{"formula": "In7GeIrO8 (110)", "sg": "F-43m", "xc": "r²SCAN+rVV10", "surface formation energy [J/m^2]": 0.97}
{"formula": "Ba3NiO4 (01-15)", "sg": "R3c", "xc": "r²SCAN", "remark": "perhaps lowered by a distortion", "surface formation energy [J/m^2]": 0.73}
{"formula": "AgIn2SbTe2 (001)", "sg": "I-4m2", "xc": "r²SCAN", "surface formation energy [J/m^2]": 0.19}
{"formula": "Ti2Co12P7 (10-10)", "sg": "P-6", "xc": "r²SCAN", "surface formation energy [J/m^2]": 2.05}
{"formula": "Pd2CuBe", "sg": "P4/mmm", "case": "(101) surface", "xc": "r²SCAN", "surface formation energy [J/m^2]": 1.86}
{"formula": "TaMo3Ga2C2", "sg": "P3m1", "case": "(10-10) surface", "xc": "r²SCAN", "surface formation energy [J/m^2]": 1.82}
{"formula": "Li2BeI4 (121)", "sg": "Pnma", "xc": "r²SCAN+rVV10", "surface formation energy [J/m^2]": 0.22}
{"formula": "ordered Cd0.8Zn0.2O (010)", "sg": "Cmc2_1", "xc": "r²SCAN", "surface formation energy [J/m^2]": 0.93}